Calculated properties

P in place of one Si atom 4.2 Å below the Si-terminated TaSi2(10-12) surface by rev-vdW-DF2 (remark: this method missed its lab check on pure metals) -> ΔE for host + PH3(g) → host with P in place of one Si + 3/2 H2(g) + Si(s) -0.43 eV
RuCp2 adsorbed on bare Cu2O(111), coverage 0.81 per nm², intact by HSE06-D3//r2SCAN+rVV10 (remark: not checked against measurements) -> E_ads (negative for stable adsorption) -1.29 eV
a free-standing (010) film of 10 cation layers cut from θ (C2/m) Al2O3, indexed on a 11.8 × 2.9 × 5.6 Å cell, bare by r2SCAN+rVV10 (remark: not checked against measurements) -> average bond length in cation layer 1 from the surface (averaged over both surfaces) 1.763 Å, average bond length in cation layer 2 from the surface (averaged over both surfaces) 1.810 Å, average bond length in cation layer 3 from the surface (averaged over both surfaces) 1.848 Å, average bond length in cation layer 4 from the surface (averaged over both surfaces) 1.850 Å, average bond length in cation layer 5 from the surface (averaged over both surfaces) 1.850 Å
beta-Ga2O3 (C2/m, No. 12), pair made of a native oxygen interstitial and hydrogen in an interstitial position, in its lowest form at each charge by HSE06 (remark: not checked against measurements) -> formation energy relative to the unstrained crystal at -1.5% hydrostatic volume strain, charge -1, Fermi energy at the valence band edge 276 meV, formation energy relative to the unstrained crystal at +1.5% hydrostatic volume strain, charge -1, Fermi energy at the valence band edge -267 meV, ΔE_form (-2% biaxial strain, (001) plane, q = -1, E_F at VBM) 571 meV, ΔE_form (+2% biaxial strain, (001) plane, q = -1, E_F at VBM) -630 meV, formation energy change ΔE_form at the VBM for defect charge -1 (uniaxial stress ∥ [100], -1% strain) 70 meV, formation energy change ΔE_form at the VBM for defect charge -1 (uniaxial stress ∥ [100], +1% strain) -65 meV
cubic GaSb, substitutional zinc on the gallium site, charge -1, no free-carrier scattering by PBEsol (partly with r2SCAN force constants) + T-matrix and Boltzmann transport (remark: the same calculation in r2SCAN missed its lab check on dopants that give free carriers; the defect's scattering is probably a little low; the host's gap nearly or wholly closes in this functional) -> n_defect for a 10% reduction in κ_L at 300 K 1.1e+20 per cm³
one carbon atom incorporated on the aluminum sublattice of CoAl at 2.1 Å below the Al/Co-terminated (110) face, C relaxes off the site by rev-vdW-DF2 -> z(C) − z(top atoms of clean surface) -1.37 Å, C off-centering distance 1.14 Å, distance between C and the closest Co atom 1.81 Å, distance between C and the closest Al atom 2.17 Å, Bader charge on C -0.95 e, Δr_max (host atoms) 0.39 Å
gaseous SeCl(NEtMe), name: chloro(ethylmethylamido)selenium by CCSD(T)//ωB97X-D3(BJ) (remark: not checked against measurements; the ion is at best metastable) -> adiabatic ionization energy 8.10 eV
NO(ads) on NiSi2(111) with Si termination by rev-vdW-DF2 (remark: the surface itself rearranges) -> shortest N–Si bond length between adsorbate and surface 1.84 Å, shortest O–Si bond length between adsorbate and surface 1.73 Å, N–O bond length in the adsorbate 1.46 Å